First-principles data

The (10-12) facet of Mo2ZnBaO8 (#164) (outermost layer half a plane of O, subsurface half a plane of O and MoO2, from the bulk band edges) was studied in HSE, where its electron affinity equals 2.84 eV. Within r2SCAN+U, the (100) facet of CrPdSbO6 (#102) (outermost layer 3 O, subsurface PdCrSb, from the bulk band edges) is found to have an ionization potential of 7.22 eV.